bare Ge(100), with buckled dimers (p(2×2)), surface Ge atom (bonded to 3 Ge, and to Zn of the adsorbate; 0.4 Å below the adsorbate-free surface's top heavy atom; one of 2 alike) beside the adsorbed product of the step ZnEt* → Zn* + Et* (earlier: ZnEt2 dissociates at its bond to Et), coverage 0.78 per nm² by PBEsol ΔSCF on r²SCAN+rVV10 geometries (remark: its lab check passed, but had no case like this; a 3p hole stands in for the 3d one; the product may have lower forms) => binding energy Eb of the germanium 3d5/2 level with respect to the vacuum level of the surface without adsorbates (calibrated to one measured line) 33.64 eV, Ge 3d5/2 binding energy shift relative to the substrate peak -0.19 eV